First-principles data

* ScFe2Si2 in I4/mmm, no. 139, (103) facet: r²SCAN work function 4.14 eV
* HfSiO4 in I41/amd: r²SCAN hole self-trapping energy 0.36 eV, depth of the self-trapped hole's level 1.35 eV
* GaAlTe2 in Cm, no. 8: HSE calculated band gap 2.02 eV
* WOsSi in F-43m, no. 216: r²SCAN shear modulus 96 GPa, Young's modulus 257 GPa
* Tl2TeCl6 in Fm-3m: HSE calculated band gap 3.10 eV
* La3Nb2N6 in I4/mmm, no. 139: r²SCAN shear modulus 83 GPa, Young's modulus 214 GPa
* Pb2TiO2F4 in Aea2: HSE calculated least direct gap 4.23 eV, calculated band gap with spin-orbit coupling 4.09 eV
* Mg2NiF6 in P42/mnm, no. 136: HSE calculated least direct gap 6.65 eV
* Lu2Co2O7 in Fd-3m: r²SCAN bulk modulus 221 GPa
* La2CoO4 in I4/mmm: r²SCAN magnetic moment 0.00 μB per atom
* NiCrO4 in Cmcm: r2SCAN+rVV10 formation energy -1.69 eV per atom
* AlGeSbO6 in P42nm, no. 102: r2SCAN+rVV10 magnetic moment 0.00 μB per atom
* chromium borate in Pnma, no. 62: r2SCAN+U shear modulus 107 GPa, Young's modulus 272 GPa
* τ-manganese aluminum in P4/mmm, no. 123: r²SCAN density 4.90 g/cm³, energy above competing phases -66 meV/atom, cohesive energy 3.74 eV/atom, states at Fermi level 0.36 per eV per atom; vs measured: MnAl (τ (L1_0), P4/mmm): density = 5.2 g/cm³
* Ta3O7Br in Cmcm, no. 63: r²SCAN formation energy -2.86 eV per atom
* SrScGaGeO6 in P21/c, no. 14: r²SCAN density 4.73 g/cm³, energy above competing phases 1 meV/atom, cohesive energy 5.73 eV/atom
* Hf2N2Te in P-3m1, no. 164, (0001) facet: GGA-PBEsol work function 4.91 eV
* NiHfW3O12 in R-3, (01-12) surface, slab: large: the study of adsorption in HSE06 (starting from r2SCAN's structures) adsorption energy of OH by HSE06 1.55 eV
* Mg4ZnS5 in I4/m: r2SCAN+rVV10 magnetic moment 0.00 μB per atom
* Hg2CdTe2Se in Cmc21, no. 36: r2SCAN+rVV10 shear modulus 13 GPa, Young's modulus 35 GPa
* Sb2P3N7 in P-421m: r2SCAN+rVV10 volume 11.7 Å³ per atom
* HgZn34PtTe36 in Cm, no. 8: r2SCAN+rVV10 (remark: the magnetic order is undecided) magnetic moment 0.03 μB per atom
* Ca2Pd6Si in R-3m, no. 166: LDA shear modulus 16 GPa, Young's modulus 46 GPa
* Ba5SrMg2Si4O16 in P3m1, no. 156: a fit to the RPA's screening (on r2SCAN's bands) inverse range of the screening 1.41 Å⁻¹